Calculated properties

compound & space group & case & method & remark & work function Φ [eV] \\
\hline
InZnLaMg (110) surface & F-43m & 10.2 Å film & hybrid DFT (HSE06) & - & 3.75 \\
AlAuTa2 (110) surface & P4/mmm & 8.1 Å film & DFT (PBEsol) & - & 4.12 \\
Ga4InIr5 (110) surface & P4/mmm & 8.5 Å film & DFT (r2SCAN) & - & 5.00 \\
Sc2Y2La & - & (101) slab, about 12 Å thick (on the ordered crystal's own axes) & hybrid DFT (HSE06) & - & 3.00 \\
Zr2GaC & R3m & (11-20) surface, 4.9 Å film & DFT (r2SCAN) & - & 3.30 \\
Ni3IrSe8 & - & neutral vacant Ni site (Va_Ni) in a sheet, 36-atom cell & DFT (PBEsol) & - & 5.07 \\
TiZrHf2Te8 & C2/m & two-dimensional crystal, 2 layers & rVV10 & - & 4.98 \\
RuNbGe (11-20) surface & P-6m2 & 4.2 Å film & DFT (r2SCAN) & - & 4.55 \\
WNbHfC3 (11-20) surface & P3m1 & 9.5 Å film & vdW-DF2 & - & 4.21 \\
MgCa2Ba (110) surface & P4/mmm & 8.3 Å film & DFT (PBEsol) & - & 2.55 \\
Sn4CuNiCa2 (110) surface & Amm2 & 7.8 Å film & r2SCAN+rVV10 & - & 3.96 \\
Hf3IrAl3Si2 & P-62m & (10-10) surface, 22.7 Å film & MGGAC & - & 3.70 \\
NbPt2 & I4/mmm & (110) surface, 7.2 Å film & TASK & - & 4.39 \\
MoNb (110) surface & Pm-3m & 9.0 Å film & DFT (PBEsol) & - & 4.51 \\
ZrNbN & P4/nmm & (100) surface, 9.9 Å film & DFT (r2SCAN) & - & 3.23 \\
hexagonal AlPdGd (10-10) surface & - & 18.5 Å film & hybrid DFT (HSE06) & - & 2.89 \\
SnCa2Ba (001) surface & Cmcm & 18.0 Å film & rev-vdW-DF2 & - & 2.61 \\
Ti4CSb2 & - & (001) slab, about 14 Å thick (on the ordered crystal's own axes), with Hf for the outermost Ti & optB88-vdW & - & 3.73 \\
AgAu8 (110) surface & I4/mmm & 18.3 Å film & r2SCAN+SOC & - & 5.09 \\
GaPd2Ba (11-20) surface & P63/mmc & 8.8 Å film & DFT (PBEsol) & - & 3.21 \\
Au2Ti (101) surface & I4/mmm & 15.8 Å film & hybrid DFT (HSE06) & doubtful & 4.80 \\
MgCuSb & P63mc & (10-10) surface, 7.5 Å film & DFT (PBEsol) & - & 4.28 \\
Ti4MoBi & C2/m & (110) surface, 12.9 Å film & v2-sregTM & - & 3.97 \\
InAuPd (11-20) surface & R-3m & 8.8 Å film & DFT (r2SCAN) & - & 4.41 \\